DFT results

r2SCAN meta-GGA predicts that tetragonal Cd₄MnTe₅ [I4̄] has an E_form of -0.57 eV per atom. r2SCAN meta-GGA gives tetragonal ordered Hf₀.₅Ti₀.₅Ru [P4/mmm] an E_form of -0.82 eV per atom. r2SCANh gives tetragonal Mg₄Ga₈Sn₃SiN₁₆ [I4̄m2] an E_form of -0.64 eV per atom. r2SCAN meta-GGA predicts that orthorhombic FeRh₅Al₆ [Immm] has an E_form of -1.01 eV per atom. r2SCAN+rVV10 gives 2H-niobium diselenide [P6₃/mmc] an E_form of -1.01 eV per atom. BEEF-vdW gives SrMg8Ga4 [I4/mmm] an E_form of -0.16 eV per atom. r2SCAN+rVV10 predicts that hexagonal LiLaSb [P6₃/mmc] has an E_form of -1.07 eV per atom. r2SCAN+U predicts that monoclinic SrLaFeSnO₆ [Pc] has an E_form of -2.69 eV per atom. HSE06 hybrid DFT gives alpha-tellurium dioxide [P4₁2₁2] (spin-restricted) an E_form of -0.93 eV per atom. In the lab, TeO2 (P41212) shows a formation enthalpy of -77.69 kcal/mol (298 K). r2SCAN+rVV10 gives rhombohedral Ag₂TiTeO₆ [R3] an E_form of -1.52 eV per atom. DFT (PBEsol) predicts that tetragonal Ce₄AsS₃ [I4/mmm] has an E_form of -1.90 eV per atom. HSE06 hybrid DFT gives monoclinic BaMg₃GeN₄ [Cm] an E_form of -0.66 eV per atom. r2SCAN meta-GGA predicts that tetragonal Zr₂Ni₂GaSb [I4̄2d] has an E_form of -0.79 eV per atom. r2SCAN meta-GGA gives fluorite-type copper dialuminide an E_form of -0.21 eV per atom. Experimentally, CuAl2 (I4/mcm) has a formation enthalpy of -9.75 kcal/mol (298 K). r2SCAN meta-GGA gives monoclinic Sr₂Pd₂Sb [C2/c] an E_form of -0.87 eV per atom. r2SCAN meta-GGA gives orthorhombic LaPrS₃ [Pnma] an E_form of -2.46 eV per atom.